Computed values

Crystal & System & Functional & H atoms taken up per formula unit \\
\hline
β-Mg3As2 & element: H & the filling of voids (r2SCAN) & 6 \\